Task: estimate the PBE result for Li3Te4TaO12 in P1, triclinic.
Answer: density 5.119 g cm⁻³, mean distance to the closest neighbouring atom 1.913 angstrom, lattice parameter along the a axis 5.675 angstrom, length of lattice vector b 6.574 angstrom, c-axis length 7.999 angstrom and mean distance d_avg of the 5 nearest atoms from the Ta site 2.004 angstrom

Task: estimate the PBEsol result for CuYOS in P-6m2, hexagonal (remark: without LO-TO splitting).
Answer: highest-frequency Γ mode without LO–TO splitting 478 cm^-1